- BaSr5Si2O10 (space group Fmm2, no. 42): DFT (PBEsol) mean atomic volume 14.5 Å^3/atom